Q: What does r2SCAN+D3(BJ) give for neutral antisite Sn on the Hf sublattice (SnHf) in SnHfS₂Te₂ (P3̄m1, No. 164) (24-atom cell, from the pure elements)?
A: The formation enthalpy is 3.3 eV.

Task: estimate the PBEsol result for ZnCoRhMn (F4̄3m, No. 216) (remark: without LO-TO splitting).
Answer: highest phonon wavenumber at q = 0 (without LO–TO splitting) 254 cm^-1

Q: What does r2SCAN-L give for the Pd₂BaP₄(100) surface (I4/mmm, No. 139) (10.2 Å film)?
A: The vacuum work function is 4.2 eV.

Task: estimate the optPBE-vdW result for a (110) slab of Al₄Mn (about 9 Å thick ({210} on the underlying cubic axes)).
Answer: vacuum work function 4.3 eV

Q: What does PBEsol give for Al₅Cr₃V (Imm2, No. 44) (remark: doubtful: the cells may differ in a second way, such as a distortion that only some of them made, so their differences needn't come from the stated change)?
A: The bulk elastic modulus is 132 GPa.

Q: What does DD-RSH-CAM give for NbCu₃Se₃Te (R3m, No. 160)?
A: The calculated widest band gap in the vicinity of the Fermi level is 2.155 eV and the calculated energy gap between occupied and unoccupied states is 2.155 eV.

Q: What does r²SCAN give for a neutral missing Te atom (VTe) (site 1 of 2) in Bi₃Y₈SbTe₄ (R3̄m, No. 166) (32-atom cell, from the pure elements)?
A: The formation enthalpy is 4.1 eV.

Task: estimate the PBEsol result for neutral antisite Al on the Ru sublattice (AlRu) (site 2 of 3) in Al₄Ir₃Ru₃Ti₂ (Imm2, No. 44) (24-atom cell, from the pure elements).
Answer: formation enthalpy 1.5 eV

Task: estimate the PBEsol result for a Cd dopant on a Ga site (CdGa) in NaCl-type GaTe (1 in 16).
Answer: energy of substitution -0.1 eV

Q: What does PBEsol give for AgPdCaSi₂ (I4̄m2, No. 119)?
A: The atomic volume is 18 A^3/atom.

Task: estimate the PBEsol result for the AlNi₂Mo(110) surface (P4/mmm, No. 123) (5.7 Å film).
Answer: N(E) within ~0.2 eV of EF 0.804 states/eV per atom

Q: What does r2SCAN+D3(BJ) give for an ultrathin sheet of Re₂SSe₃ (P1̄, No. 2) (2 layers)?
A: The energy of cleavage is 0.4 J m⁻².

Q: What does HSE12s give for the GaI₂(100) surface (C2, No. 5) (20.6 Å film) (remark: doubtful: it includes the strain energy of another functional's geometry)?
A: The surface energy σ is 0.0 J m⁻².

Q: What does HLE16 give for TbLiSe₂ (R3̄m, No. 166)?
A: The largest single-site spin moment (m_max) is 5.423 Bohr magnetons.

Q: What does r2SCAN+D3(BJ) give for the Pd₂RhV₂(101) surface (I4/mmm, No. 139) (8.0 Å film) (remark: doubtful)?
A: The N(E) within ~0.2 eV of EF is 0.802 states/eV per atom, the spin polarization ratio near the Fermi energy is 4.44 % and the largest single-site spin moment (m_max) is 2.048 Bohr magnetons.

Q: What does r²SCAN give for the AgCs₅Br₄(110) surface (I4/mmm, No. 139) (7.2 Å film)?
A: The electron affinity χ is 1.2 eV.